Relaxed structures from a DFT study of interstitial Zn at the perfect screw dislocation in GaAs (F-43m)

They can include metastable forms and reference structures, such as a clean host or a free molecule. Learned potentials proposed many of the starting structures, and made any amorphous part.

The defect in the dipole's cell (As288Ga288Zn, charge +1), relaxed in r2SCAN:
577
Lattice="21.2493 -19.6576 2.0034 20.655 19.6576 -2.0062 0 0 16.0337" pbc="T T T"
Ga 30.106 10.232 -0.969
As 13.842 9.342 -0.756
As 27.775 9.464 -0.756
Ga 13.838 6.888 -0.682
As 25.468 6.177 -0.564
Ga 16.155 10.175 -0.6
Ga 23.124 10.26 -0.571
As 16.155 12.632 -0.566
Ga 25.43 13.563 -0.596
As 18.51 6.121 -0.509
Ga 20.819 6.962 -0.491
As 20.811 9.418 -0.533
As 23.116 12.718 -0.509
Ga 18.464 13.474 -0.475
Ga 18.536 3.668 -0.364
As 18.441 15.929 -0.328
Ga 20.74 16.785 -0.297
Ga 33.896 0.352 0.04
Ga 40.723 0.401 0.019
As 20.659 19.235 -0.033
Ga 5.791 0.484 0.112
As 25.695 -3.659 0.386
Ga 14.118 -2.958 0.382
As 5.688 2.923 0.387
Ga 28.008 -2.816 0.474
Ga 35.995 3.622 0.452
Ga 29.879 0.602 0.647
Ga 8.003 3.694 0.621
As 11.85 -3.884 0.694
As 33.689 2.765 0.652
As 8.009 6.16 0.734
As 30.414 -6.952 0.84
Ga 11.81 -6.299 0.775
Ga 31.286 6.953 0.908
As 10.339 9.391 0.981
As 31.291 9.412 0.985
As 9.459 -6.97 1.121
Ga 10.329 6.932 1.063
Ga 32.746 -6.23 1.233
As 28.938 6.259 1.219
Ga 12.678 10.135 1.224
As 32.743 -3.781 1.342
As 12.725 2.781 1.328
Ga 28.958 3.835 1.313
Ga 26.612 10.289 1.286
As 15.019 6.083 1.366
Ga 24.299 6.998 1.444
As 17.327 9.373 1.419
As 24.295 9.455 1.417
As 26.614 12.749 1.361
Ga 14.997 13.429 1.437
Ga 7.043 -2.767 1.526
Ga 15.029 3.626 1.516
As 21.988 6.156 1.52
Ga 17.331 6.917 1.472
Ga 19.639 10.213 1.472
As 19.631 12.668 1.521
Ga 21.939 13.513 1.519
As 4.741 -3.635 1.583
Ga 35.05 -2.949 1.604
As 26.667 2.899 1.586
As 10.711 -0.569 1.659
As 19.704 2.849 1.676
Ga 22.006 3.7 1.661
As 21.906 15.967 1.676
Ga 12.943 0.366 1.916
Ga 26.58 0.425 1.894
As 17.491 -0.456 2.017
As 35.008 -0.502 2.011
As 24.314 -0.4 1.983
Ga 2.282 0.44 2.001
Ga 19.779 0.401 1.958
As 6.962 -0.332 2.093
Ga 37.293 0.371 2.052
As 20.008 -16.807 2.298
Ga 22.31 -15.953 2.31
As 22.191 -3.694 2.286
Ga 17.565 -2.907 2.272
Ga 24.49 -2.84 2.323
As 22.285 -13.498 2.448
As 19.922 -6.989 2.444
Ga 22.231 -6.147 2.447
As 15.266 -3.754 2.403
As 37.188 2.814 2.402
Ga 4.535 3.731 2.408
Ga 17.632 -12.741 2.498
Ga 24.597 -12.661 2.52
As 17.622 -10.283 2.548
As 24.595 -10.202 2.549
Ga 19.935 -9.445 2.496
Ga 15.278 -6.208 2.541
As 15.317 -13.576 2.603
As 26.914 -6.901 2.605
As 29.265 -3.614 2.605
Ga 10.61 -2.914 2.614
Ga 26.909 -9.359 2.681
As 9.176 3.011 2.722
Ga 12.966 -9.479 2.762
As 12.968 -7.029 2.775
Ga 29.246 -6.091 2.78
Ga 32.481 3.671 2.784
As 32.478 6.128 2.85
Ga 30.111 10.253 3.04
Ga 9.077 0.607 3.068
Ga 29.907 0.722 3.127
As 11.525 6.1 3.135
As 33.945 -7.082 3.225
Ga 8.288 -6.097 3.189
Ga 11.524 3.635 3.23
Ga 31.569 -2.908 3.34
As 30.12 3.118 3.329
Ga 13.848 6.891 3.337
Ga 27.767 7.038 3.266
As 13.849 9.343 3.267
As 27.776 9.487 3.264
As 8.314 -3.627 3.363
As 25.461 6.192 3.443
Ga 16.162 10.173 3.412
Ga 23.121 10.253 3.439
As 16.163 12.628 3.45
Ga 25.426 13.554 3.406
As 18.503 6.11 3.501
Ga 20.814 6.955 3.517
As 20.808 9.412 3.476
As 23.114 12.71 3.498
Ga 18.47 13.472 3.537
As 36.242 -3.775 3.583
Ga 3.549 -2.831 3.645
As 16.215 2.808 3.583
Ga 18.525 3.654 3.648
Ga 25.478 3.736 3.564
Ga 38.538 -2.915 3.704
As 23.173 2.892 3.683
As 18.449 15.927 3.687
Ga 20.744 16.787 3.717
As 27.826 -0.33 3.926
As 38.501 -0.464 3.985
As 3.393 -0.392 3.986
As 20.926 -0.427 3.987
Ga 16.258 0.369 3.965
Ga 23.19 0.443 3.953
Ga 40.779 0.402 4.018
As 20.675 19.236 3.999
As 13.932 -0.483 4.068
Ga 5.659 0.441 4.071
Ga 33.902 0.372 4.083
As 23.482 -16.769 4.291
Ga 18.837 -15.995 4.338
As 18.729 -3.729 4.292
Ga 21.025 -2.876 4.259
As 31.647 -0.547 4.314
Ga 18.759 -6.183 4.442
As 25.687 -3.637 4.389
Ga 14.076 -2.928 4.39
As 5.711 2.908 4.396
As 18.807 -13.54 4.481
As 25.763 -13.473 4.53
Ga 21.118 -12.697 4.462
As 21.107 -10.24 4.502
Ga 23.421 -9.4 4.537
As 16.452 -7.021 4.532
As 23.411 -6.941 4.475
Ga 27.99 -2.769 4.452
Ga 35.998 3.635 4.466
Ga 16.459 -9.475 4.569
Ga 25.725 -6.098 4.564
Ga 14.151 -12.752 4.651
Ga 28.076 -12.655 4.7
As 14.148 -10.303 4.719
As 28.079 -10.202 4.705
As 11.743 -3.661 4.68
As 33.693 2.789 4.661
Ga 7.998 3.832 4.68
As 30.416 -6.972 4.843
Ga 11.759 -6.146 4.776
As 7.989 6.253 4.756
Ga 30.407 -9.428 4.932
Ga 31.277 6.96 4.918
As 10.343 9.405 4.988
As 31.287 9.417 4.991
As 9.451 -6.941 5.137
Ga 10.335 6.949 5.068
Ga 32.766 -6.3 5.192
As 28.933 6.248 5.249
Ga 12.676 10.156 5.239
As 32.81 -3.877 5.257
Ga 26.599 10.302 5.298
As 12.719 2.732 5.369
Ga 28.91 3.811 5.366
As 15.015 6.064 5.384
As 17.328 9.368 5.433
As 24.291 9.453 5.429
As 26.598 12.751 5.375
Ga 14.995 13.433 5.446
Ga 7.061 -2.807 5.502
Ga 15.027 3.601 5.54
As 21.984 6.158 5.531
Ga 17.329 6.909 5.485
Ga 24.294 6.995 5.458
Ga 19.641 10.211 5.483
As 19.636 12.669 5.534
Ga 21.946 13.517 5.529
As 4.746 -3.651 5.585
Ga 35.083 -2.963 5.591
As 26.621 2.938 5.588
Ga 9.039 0.556 5.674
As 19.706 2.85 5.685
Ga 22.008 3.704 5.67
As 21.917 15.973 5.687
Ga 19.766 0.4 5.946
Ga 26.621 0.489 5.853
As 17.488 -0.463 5.97
As 35.135 -0.513 5.955
As 6.831 -0.387 6.026
As 24.35 -0.381 5.977
Ga 37.382 0.374 6.027
Ga 12.847 0.327 6.133
Ga 2.303 0.441 6.051
As 20.017 -16.809 6.305
Ga 22.316 -15.958 6.316
As 22.195 -3.686 6.299
Ga 17.557 -2.911 6.271
Ga 24.492 -2.824 6.333
As 15.259 -3.76 6.386
As 37.201 2.808 6.401
Ga 4.536 3.731 6.391
As 22.291 -13.503 6.456
Ga 17.634 -12.733 6.51
Ga 24.6 -12.664 6.529
Ga 19.937 -9.44 6.507
As 19.924 -6.984 6.457
Ga 15.277 -6.214 6.538
Ga 22.234 -6.142 6.457
As 15.32 -13.565 6.619
As 17.625 -10.277 6.562
As 24.59 -10.209 6.556
As 26.9 -6.931 6.605
As 29.223 -3.665 6.571
Ga 12.962 -9.475 6.739
Ga 26.908 -9.389 6.681
As 12.96 -7.022 6.724
As 9.17 2.87 6.655
Ga 29.223 -6.124 6.775
Ga 10.609 -3.014 6.827
Ga 32.433 3.649 6.779
As 31.624 -0.579 6.894
As 32.458 6.113 6.855
Ga 31.559 -3.017 7.134
As 10.694 -0.589 7.085
As 11.508 6.1 7.138
Ga 30.105 10.246 7.052
As 33.937 -7.058 7.238
Ga 8.268 -6.103 7.211
Ga 11.479 3.638 7.206
As 30.094 2.949 7.287
Ga 13.839 6.888 7.343
Ga 27.753 7.064 7.267
As 13.842 9.344 7.275
As 27.767 9.501 7.272
As 8.271 -3.646 7.403
Ga 16.157 10.175 7.422
Ga 25.431 13.562 7.427
As 18.512 6.12 7.514
As 25.458 6.193 7.458
Ga 20.822 6.962 7.531
As 20.813 9.418 7.489
Ga 23.126 10.261 7.451
As 16.155 12.631 7.46
As 23.118 12.718 7.513
Ga 18.464 13.473 7.546
As 36.24 -3.772 7.593
As 16.242 2.812 7.602
Ga 25.476 3.736 7.604
Ga 38.536 -2.917 7.713
Ga 3.564 -2.824 7.652
As 23.17 2.893 7.698
Ga 18.539 3.668 7.659
As 18.44 15.927 7.698
Ga 20.739 16.784 7.725
As 27.689 -0.414 7.889
Ga 33.798 0.325 7.872
As 38.499 -0.467 7.999
As 3.493 -0.381 8.013
As 20.911 -0.42 7.996
Ga 16.423 0.377 7.974
Ga 23.196 0.442 7.952
Ga 40.766 0.403 8.033
As 20.659 19.233 7.999
As 14.183 -0.505 8.057
Ga 5.794 0.484 8.133
Ga 29.856 0.628 8.098
As 23.482 -16.767 8.305
Ga 18.844 -15.992 8.345
As 18.719 -3.722 8.3
Ga 21.019 -2.87 8.269
As 25.677 -3.665 8.392
Ga 14.121 -2.955 8.401
Ga 27.984 -2.822 8.448
As 5.691 2.924 8.405
As 18.811 -13.539 8.488
As 25.767 -13.472 8.542
Ga 21.12 -12.699 8.468
As 21.108 -10.244 8.51
Ga 23.42 -9.407 8.546
As 16.44 -7.015 8.542
As 23.405 -6.952 8.484
Ga 18.751 -6.178 8.452
Ga 35.976 3.603 8.455
Ga 16.448 -9.472 8.579
Ga 25.718 -6.119 8.568
As 33.661 2.733 8.625
Ga 8.005 3.697 8.639
Ga 14.131 -12.745 8.659
Ga 28.073 -12.634 8.744
As 14.126 -10.282 8.726
As 28.077 -10.186 8.729
As 11.852 -3.879 8.712
As 30.41 -6.961 8.844
Ga 11.812 -6.294 8.794
As 8.011 6.164 8.752
Ga 30.411 -9.421 8.943
Ga 31.287 6.964 8.926
As 10.337 9.401 8.998
As 31.292 9.42 9.003
As 9.46 -6.959 9.14
Ga 10.331 6.94 9.081
Ga 32.738 -6.207 9.175
As 32.752 -3.753 9.208
As 28.935 6.281 9.232
Ga 12.665 10.181 9.233
As 12.725 2.783 9.347
Ga 28.955 3.863 9.312
Ga 26.612 10.293 9.322
As 15.018 6.087 9.39
As 17.326 9.376 9.442
As 24.296 9.459 9.442
As 26.615 12.752 9.388
Ga 14.978 13.452 9.448
Ga 7.043 -2.766 9.546
Ga 15.029 3.63 9.538
As 21.99 6.157 9.544
Ga 17.331 6.92 9.493
Ga 24.3 7.003 9.471
Ga 19.638 10.215 9.492
As 19.627 12.671 9.544
Ga 21.936 13.514 9.54
As 4.742 -3.636 9.605
Ga 35.058 -2.934 9.581
As 26.672 2.907 9.587
As 10.71 -0.567 9.678
As 19.709 2.85 9.7
Ga 22.011 3.701 9.688
As 21.901 15.967 9.7
As 35 -0.483 9.876
Ga 12.942 0.368 9.935
Ga 26.606 0.432 9.895
As 17.496 -0.455 10.044
As 24.335 -0.395 9.996
Ga 2.282 0.439 10.028
Ga 19.785 0.402 9.995
Ga 37.293 0.372 9.994
As 6.961 -0.331 10.116
As 20.017 -16.807 10.316
Ga 22.316 -15.952 10.328
As 22.197 -3.692 10.304
Ga 17.568 -2.907 10.295
Ga 24.498 -2.835 10.342
As 15.268 -3.752 10.422
As 37.176 2.809 10.406
Ga 4.536 3.732 10.427
As 22.287 -13.498 10.466
Ga 17.625 -12.747 10.513
Ga 24.597 -12.663 10.537
Ga 19.933 -9.447 10.513
As 19.923 -6.989 10.462
Ga 22.233 -6.146 10.465
As 15.308 -13.588 10.613
As 17.62 -10.287 10.564
As 24.593 -10.205 10.565
As 26.904 -6.914 10.615
Ga 15.28 -6.206 10.56
As 29.243 -3.653 10.579
Ga 10.611 -2.912 10.633
Ga 29.957 0.696 10.575
Ga 26.905 -9.368 10.695
As 9.176 3.014 10.74
Ga 12.968 -9.475 10.781
As 12.97 -7.026 10.794
Ga 29.232 -6.114 10.784
Ga 32.479 3.646 10.758
As 32.478 6.108 10.855
Ga 9.077 0.609 11.087
Ga 30.113 10.247 11.063
As 33.913 -7.021 11.222
Ga 8.29 -6.096 11.211
Ga 31.571 -3.003 11.185
Ga 11.523 3.64 11.248
As 11.523 6.107 11.152
As 30.139 3.019 11.257
Ga 27.784 7.009 11.301
As 13.835 9.373 11.278
As 27.783 9.467 11.293
As 8.315 -3.626 11.383
Ga 13.841 6.913 11.351
Ga 16.153 10.189 11.427
Ga 25.425 13.555 11.429
As 31.762 -0.596 11.48
As 18.503 6.111 11.519
As 25.469 6.186 11.464
Ga 20.813 6.956 11.537
As 20.807 9.412 11.495
Ga 23.12 10.253 11.461
As 16.144 12.646 11.464
As 23.113 12.71 11.518
As 36.209 -3.749 11.594
As 16.216 2.807 11.601
Ga 25.496 3.73 11.577
Ga 18.455 13.483 11.553
Ga 38.513 -2.905 11.717
Ga 3.545 -2.832 11.667
As 23.191 2.887 11.705
Ga 18.526 3.655 11.667
As 18.425 15.939 11.704
Ga 20.726 16.79 11.735
As 27.971 -0.309 11.861
As 38.44 -0.455 11.988
As 3.389 -0.393 12.012
As 20.962 -0.424 12.015
Ga 16.256 0.369 11.986
Ga 23.241 0.437 11.988
Ga 33.941 0.374 11.975
Ga 40.737 0.399 12.035
As 20.642 19.239 12.017
As 13.93 -0.484 12.086
Ga 5.655 0.441 12.093
As 23.483 -16.77 12.31
Ga 18.828 -15.996 12.349
As 18.738 -3.728 12.311
Ga 21.037 -2.874 12.281
As 25.713 -3.629 12.402
Ga 14.076 -2.929 12.408
Ga 28.021 -2.747 12.432
As 5.711 2.909 12.414
As 18.804 -13.541 12.496
As 25.765 -13.471 12.548
Ga 21.116 -12.696 12.478
As 21.108 -10.238 12.519
As 16.454 -7.023 12.549
As 23.419 -6.936 12.492
Ga 18.762 -6.183 12.46
Ga 35.98 3.621 12.479
Ga 16.458 -9.478 12.586
Ga 23.423 -9.397 12.554
Ga 25.736 -6.093 12.58
Ga 14.147 -12.761 12.662
Ga 28.078 -12.651 12.718
As 14.147 -10.31 12.734
As 28.08 -10.197 12.722
As 11.743 -3.664 12.698
As 33.67 2.765 12.655
Ga 7.998 3.835 12.698
Ga 11.759 -6.149 12.794
As 7.989 6.257 12.775
As 30.412 -6.957 12.857
Ga 31.287 6.93 12.931
Ga 30.407 -9.415 12.95
As 10.34 9.416 13.007
As 31.289 9.393 13.008
Ga 10.334 6.957 13.086
As 9.451 -6.946 13.157
Ga 32.749 -6.228 13.208
As 32.751 -3.788 13.264
As 28.969 6.144 13.258
Ga 12.666 10.19 13.254
Ga 26.603 10.291 13.318
As 12.717 2.732 13.384
Ga 28.967 3.671 13.39
As 15.012 6.069 13.392
As 17.323 9.373 13.443
As 24.293 9.447 13.446
As 26.599 12.743 13.393
Ga 7.061 -2.808 13.519
As 21.986 6.155 13.547
Ga 17.325 6.914 13.498
Ga 24.298 6.988 13.476
Ga 19.636 10.215 13.497
As 19.63 12.673 13.544
Ga 14.978 13.451 13.465
Ga 21.941 13.519 13.543
As 4.746 -3.651 13.604
Ga 35.045 -2.937 13.609
As 26.645 2.921 13.604
Ga 15.024 3.605 13.552
Zn 31.244 -0.312 13.685
Ga 9.039 0.557 13.691
As 19.711 2.848 13.7
Ga 22.015 3.701 13.685
As 21.913 15.976 13.698
Ga 26.77 0.483 13.854
As 17.495 -0.464 13.984
As 35.023 -0.489 13.983
As 6.832 -0.388 14.043
As 24.458 -0.38 13.999
Ga 19.775 0.398 13.961
Ga 37.302 0.365 14.045
Ga 12.843 0.326 14.149
Ga 2.279 0.44 14.068
As 20.005 -16.809 14.319
Ga 22.308 -15.96 14.331
As 22.216 -3.681 14.317
Ga 17.558 -2.913 14.286
As 15.26 -3.764 14.402
Ga 24.522 -2.824 14.353
As 37.184 2.807 14.419
Ga 4.531 3.73 14.407
As 22.288 -13.504 14.472
Ga 17.628 -12.739 14.525
Ga 24.599 -12.662 14.545
Ga 19.937 -9.44 14.525
As 19.93 -6.982 14.475
Ga 22.242 -6.139 14.475
As 15.313 -13.577 14.632
As 17.624 -10.281 14.578
As 24.593 -10.206 14.573
As 26.908 -6.922 14.626
Ga 15.276 -6.218 14.554
As 29.236 -3.638 14.609
Ga 26.911 -9.383 14.699
As 12.959 -7.031 14.741
As 9.17 2.87 14.672
Ga 12.961 -9.487 14.755
Ga 29.23 -6.105 14.794
Ga 10.608 -3.016 14.843
Ga 32.427 3.608 14.83
As 32.46 6.083 14.876
As 10.691 -0.591 15.101
Ga 8.268 -6.107 15.228
Ga 11.478 3.638 15.221
As 11.508 6.1 15.153
As 33.911 -7.014 15.264
Ga 31.572 -3.081 15.282
Ga 27.775 7.015 15.265
As 8.271 -3.65 15.42
As 30.126 2.806 15.382
As 36.208 -3.751 15.615
As 16.239 2.811 15.612
Ga 25.488 3.72 15.624
Ga 38.51 -2.906 15.735
Ga 3.56 -2.822 15.666
As 23.178 2.887 15.71
As 31.722 -0.715 15.88
As 38.438 -0.458 16.03
As 3.488 -0.379 16.022
As 20.932 -0.42 16.001
As 27.782 -0.402 15.988
Ga 16.419 0.375 15.982
Ga 23.229 0.435 15.95
As 14.181 -0.508 16.069
As 23.474 -16.767 16.32
As 18.723 -3.722 16.314
Ga 21.024 -2.87 16.28
Ga 18.831 -15.996 16.36
As 18.807 -13.542 16.504
Ga 21.117 -12.7 16.484
As 21.109 -10.244 16.526
As 23.412 -6.949 16.503
Ga 18.751 -6.179 16.467
As 25.765 -13.472 16.559
Ga 16.446 -9.477 16.595
Ga 23.421 -9.405 16.563
As 16.44 -7.018 16.558
Ga 25.725 -6.112 16.59
Ga 14.13 -12.759 16.677
As 14.124 -10.293 16.743
As 28.077 -10.184 16.749
Ga 28.071 -12.633 16.762
Ga 30.408 -9.415 16.965
